crystal & symmetry & system & functional & remark & result \\
\hline
Sr$_2$FeRuO$_6$ & Fm$\bar{3}$m, cubic & - & HSE06 & - & speed of sound (shear waves, polycrystal) 4.099 km/s; Debye temperature derived from elastic moduli 592.2 K \\
Mg4In5Ga & P-1 & (001) surface, 13.5 Å film & HSE06 & doubtful: it includes the strain energy of another functional's geometry & surface energy per unit area 0.61 J/m^2 \\
Nb$_2$Pt$_2$Ag$_3$Pd$_5$ & Cm, monoclinic & - & HSEsol & - & electronic density of states near the Fermi level (within about 0.4 eV) 0.316 states/eV per atom; E$_{mix}$ (ref. NbPtPd$_4$ and NbPtAg$_4$, both Cmmm) -54.94 meV atom⁻¹ \\
Sb$_2$SeTe$_2$ & P2$_1$/m, monoclinic & isolated sheet, 3-layer slab & LDA & - & ionization potential (IP) 5.08 eV \\
Y$_2$In$_3$Al$_3$N$_8$ & P$\bar{4}$, tetragonal & neutral point defect In$_{\mathrm{Al}}$ (site 1 of 2), relative to the pure elements, supercell of 32 atoms & GGA-PBEsol & - & formation energy 2.97 eV \\
Np & P4/nmm, tetragonal & point defect Zr$_{\mathrm{Np}}$ (site 2 of 2), 1 out of 32 & r²SCAN & - & ΔE$_{sub}$ 1.49 eV \\
YAl & Pm-3m & (110) surface, 5.0 Å film & GGA-PBEsol & - & surface energy per unit area 1.20 J/m^2 \\
GeSi$_7$ & R$\bar{3}$m, rhombohedral & point defect Sb$_{\mathrm{Si}}$ (next to 6 Si), 1 out of 28 & GGA-PBEsol & - & electronic density of states near the Fermi level (within about 0.4 eV) 0.454 states/eV per atom \\
Ga$_2$SeS & P2/m, monoclinic & isolated sheet, 2-layer slab & r²SCAN+D4 & - & energy of cleavage 0.25 J/m^2 \\
ScIrO4 & P21/c & (001) surface, 7.0 Å film & GGA-PBEsol & - & E$_{vac}$ − E$_F$ 5.70 eV \\
NiV2Se6 & C2/m & Hf substituting for V, 1 in 6 & MS-B86bl & - & electronic density of states near the Fermi level (within about 0.4 eV) 0.324 states/eV per atom \\
tetragonal NdNi2P2 & I4/mmm, No. 139 & substitutional Ca on the Nd site (Ca_Nd), 1/5 substitution & BEEF-vdW & doubtful: it includes the strain energy of another functional's geometry & ΔE$_{sub}$ 0.01 eV \\
(100)-oriented Nb$_8$Mn surface & I4/mmm, tetragonal & t$_{film}$ = 9.7 Å & GGA-PBEsol & - & surface energy per unit area 2.60 J/m^2 \\
CsCl-type RuAl & - & point defect Mg$_{\mathrm{Al}}$, 1 out of 16 & r²SCAN+SOC & - & electronic density of states near the Fermi level (within about 0.4 eV) 0.781 states/eV per atom \\
La$_3$ScN$_2$O$_3$ & Cm, monoclinic & - & MACE-MPA-0+D3(BJ) (machine-learned potential) & doubtful: the cell and its end members may not have kept one structure & E$_{mix}$ (ref. La$_4$N$_2$O$_3$ and Sc$_4$N$_2$O$_3$, both C2/m) 56.95 meV atom⁻¹ \\
BaPdAg2 & R-3m & (11-20) surface, 9.3 Å film & LDA & - & electronic density of states near the Fermi level (within about 0.2 eV) 0.480 states/eV per atom \\
HfNbMn2 & Fm-3m & (110) surface, 4.3 Å film & optB88-vdW & - & E$_{vac}$ − E$_F$ 3.65 eV \\
CuBC4N4 & P-43m & Cd substituting for B, 1 in 4 & r²SCAN+D3(BJ) & - & net spin magnetisation per cell 1 μ_B; maximum site-projected spin moment 0.213 μ_B \\
(11$\bar{2}$0)-oriented NaLiZnTe$_2$ surface & P3m1, trigonal & t$_{film}$ = 6.6 Å & MS-B86bl & doubtful: it includes the strain energy of another functional's geometry & surface energy per unit area 0.21 J/m^2 \\
Ca$_2$MoAgO$_6$ & C2/m, monoclinic & - & r²SCAN & - & cell parameter a 10.06 Å; lattice constant b 5.464 Å; cell length c 5.383 Å; density 4.845 g/cm³; average distance from each atom to its closest neighbor 2.008 Å; angle between the a and c axes of the conventional cell 118.3 ° \\
Ga$_3$P$_2$As & Cc, monoclinic & neutral point defect Cu$_{\mathrm{i}}$, 36-atom supercell & r²SCAN & - & maximum host-atom displacement 0.068 Å \\
(10$\bar{1}$0)-oriented Sc$_6$MoAs$_2$ surface & P$\bar{6}$2m, hexagonal & t$_{film}$ = 18.8 Å & WC & - & electronic density of states near the Fermi level (within about 0.2 eV) 0.778 states/eV per atom \\
(010)-oriented Ca$_2$Cu$_2$Si surface & C2/c, monoclinic & t$_{film}$ = 11.0 Å & HISS & doubtful: it includes the strain energy of another functional's geometry & surface energy per unit area 0.84 J/m^2 \\
ZrNb$_2$VN$_4$ & Pmm2, orthorhombic & point defect Ti$_{\mathrm{Nb}}$ (site 1 of 2), 1 out of 8 & r²SCAN+SOC & - & ΔE$_{sub}$ -1.00 eV \\